{"formula": "VSe", "sg": "P63/mmc", "case": "-1.2% biaxial strain in the (10-10) plane", "xc": "v2-sregTM", "remark": "not the ground state", "density of states within about 0.2 eV of the Fermi level [states/eV per atom]": 0.421, "mean Fermi velocity [10⁵ m/s]": 3.198, "spin polarisation near the Fermi level [%]": 10.37, "largest spin moment on one atom [μB]": 2.413}